Simulation summary

Calculations on Ba2HCl2F (P4/nmm) with DFT (r2SCAN) yield an in-plane electron effective mass m*ab of 0.49 m_0 and a c-axis electron effective mass of 2.4 m_0. Calculations on Sc3HfNi2 (Pmc21) with DFT (r2SCAN) yield an average QTAIM charge of Sc of 1.33 e, an average QTAIM charge of Hf of 0.95 e and an average QTAIM charge of Ni of -2.47 e.